{"compound": "Ru2CdTe", "space_group": "Fm-3m, No. 225", "method": "r2SCAN", "density ρ [g/cm^3]": 11.13, "energy above the convex hull of competing phases [meV per atom]": 585, "E_coh per atom [eV atom⁻¹]": 3.68, "density of states at the Fermi level [per eV per atom]": 0.28}
{"compound": "Cs2GeBr2F4", "space_group": "I4/mmm, No. 139", "method": "PBEsol", "mean atomic volume [Å³/atom]": 24.3}
{"compound": "NbPt2", "space_group": "Immm, No. 71", "method": "r2SCAN", "Fermi velocity (RMS average) [10⁵ m/s]": 6.75}
{"compound": "Ba2Mn2SbAsF2", "space_group": "P4mm, No. 99", "method": "r2SCAN", "density ρ [g/cm^3]": 5.52, "energy above the convex hull of competing phases [meV per atom]": 8, "E_coh per atom [eV atom⁻¹]": 4.36}